Calculated properties

| compound | space group | case | functional | remark | result | expt. |
|---|---|---|---|---|---|---|
| Lu2GeO5 | Cmc21 | - | HSE06 | - | calculated energy gap 4.03 eV | - |
| thallous nitrate (TlNO3) | #62 | - | r2SCAN+rVV10 | - | enthalpy of formation -0.62 eV per atom | TlNO3 (orthorhombic, Pnma): formation enthalpy -242 kJ/mol, or -0.502 eV/atom (298 K) |
| CsLuZn3Se5 | #160 | - | HSE06 | - | calculated smallest direct band-gap energy E_g,dir 2.51 eV | - |
| Ca2RuO3Br | #63 | - | r2SCAN+rVV10 | - | density 4.82 g/cc; energy above the convex hull of competing phases 122 meV per atom; atomisation energy per atom 5.24 eV per atom | - |
| tetragonal copper manganese arsenide | - | - | r2SCAN+rVV10 | - | enthalpy of formation -0.25 eV per atom | - |
| α-quartz germania | #152 | compare: structure | PBE against the same structure | - | PBE energy relative to the lower-energy structure reported in the trial -4 meV per atom | - |
| (H3O)YF4 | #9 | - | PBE | - | enthalpy of formation -2.49 eV per atom | - |
| Ba2Mn(HPO4)2(H2PO4)2 | #14 | - | r2SCAN+U+rVV10 | the magnetic order is undecided | maximum local magnetic moment 4.28 Bohr magnetons; saturation magnetization 0.18 T | - |